Simulation summary

Compound & Symmetry & System & Theory & Remark & Result \\
\hline
Sr7Cu24CdO32 & Cmmm & - & r2SCAN+U & - & ΔE$_{f}$ -1.31 eV per atom \\
MgIn2Sb2Te & Cmc21 & interstitial H & r2SCAN+rVV10, against HSE06's band edges & - & donor transition level below the conduction band minimum 0.62 eV; defect acceptor level above the valence band edge 0.66 eV; depth of the deepest CTL from the closest band edge 0.62 eV; ΔE$_{form}$(H_i, q = +1) at the VBM 1.06 eV \\
intermetallic ZrPtAu & #107 & - & r2SCAN & - & magnetization M 0.00 μ_B/atom \\
La2SnO5 & Pnma & - & HSE06 & - & volume per atom 16.3 Å3/atom \\
Be$_{3}$WN$_{4}$ (beryllium tungsten nitride) & #62 & - & r2SCAN & - & ΔE$_{f}$ -0.96 eV per atom \\
Ba3SnS5 & Pnma & - & HSE06 & - & calculated E$_{g}$^dir 3.06 eV; calculated band gap including spin-orbit coupling 3.05 eV \\
Mg$_{3}$RuI$_{8}$ (magnesium ruthenium iodide) & #186 & - & HSE06+D3 & - & ΔE$_{f}$ -0.96 eV per atom \\
Pr6Dy9H4O15F11 & Cm & - & HSE06 & 4f levels left out & calculated energy gap 4.99 eV \\
beta′-molybdic oxide(001) surface & #14 & - & r2SCAN & - & energy of hydrogen adsorption with the regularized-restored SCAN (r²SCAN) functional -0.76 eV \\
Ca$_{2}$Ba$_{6}$As$_{2}$Te$_{5}$ & #166 & neutral Te vacancy defect & r2SCAN+rVV10 & - & M$_{tot}$(with vacancy) − M$_{tot}$(pristine) 1.01 μB \\
Ba$_{6}$ZrO$_{8}$ (barium zirconium oxide) & #225 & - & TASK & - & calculated energy gap 4.32 eV \\
La$_{4}$RhTe$_{3}$ (lanthanum rhodium telluride) & #221 & - & r2SCAN+rVV10 & - & ΔE$_{f}$ -1.41 eV per atom \\
K2Zr3Pd9P7 & P-6 & - & r2SCAN & - & modulus of rigidity 57 GPa; elastic modulus 148 GPa \\
KYGeS3 & P21/m & - & r2SCAN+rVV10 & - & magnetization M 0.00 μ_B/atom \\
NbNa$_{2}$AsO$_{6}$ & #46 & - & r2SCAN & - & theoretical density 4.10 g cm⁻³; E$_{hull}$ (compound itself excluded from the hull) 122 meV/atom; crystal binding energy relative to isolated atoms 4.94 eV per atom \\
WNiB & Pnma & - & a learned potential, on a structure that the potential relaxed and DFT didn't & - & V$_{MLIP}$ (MLIP-relaxed geometry, not DFT-relaxed) 10.21 Å3/atom; formation energy from a machine-learning potential on its own relaxed structure without DFT relaxation -0.338 eV per atom; MLIP energy above competing phases (MLIP-relaxed structure, no DFT relaxation) 16 meV/atom \\
Sc$_{5}$O$_{4}$N$_{2}$ & #164 & - & r2SCAN & - & ΔE$_{f}$ -2.99 eV per atom \\
BaTa2O6 & Pmma & - & DD-r2SCANH with spin-orbit coupling & - & difference between the lowest direct and fundamental band gaps (E$_{dir}$ − E$_{g}$) in DD-r2SCANH 0.56 eV \\
CsCuWTe$_{4}$ (cesium copper tungsten telluride) & #82 & - & DD-r2SCANH with spin-orbit coupling & - & difference between the lowest direct and fundamental band gaps (E$_{dir}$ − E$_{g}$) in DD-r2SCANH 0.40 eV \\
BiSbSiO6 & P312 & - & r2SCAN & - & theoretical density 6.90 g cm⁻³; crystal binding energy relative to isolated atoms 4.89 eV per atom \\
Hg2Ti3O8 & C2/c & - & r2SCAN & - & volume per atom 12.7 Å3/atom \\
HgCdBe3Se5 & C2221 & - & r2SCAN+rVV10 & - & magnetization M 0.00 μ_B/atom \\
Ga$_{3}$TeS$_{2}$ & #63 & - & HSE06 & - & ΔE$_{f}$ -0.65 eV per atom \\
intermetallic Y$_{2}$Co$_{3}$Ni & #166 & - & r2SCAN & - & largest local moment 1.57 μB; magnetic polarization J 0.39 T; magnitude of the spin polarisation P at the Fermi energy 26 %; energy advantage of parallel spin alignment over the best alternative arrangement 5 meV per magnetic atom \\